DFT results

Compound  Space group  System  Method  DOS near EF (about ±0.4 eV) [states/eV per atom]
Zr2Ti2VC5  R-3m, no. 166  substitutional P impurity at the C site (P_C) (next to 3 Ti and 3 Zr), substitution level 1/20  r²SCAN  0.246
Au4In5Sn3  Fmm2  neutral In vacancy (site 1 of 3), 24-atom cell  r²SCAN  0.344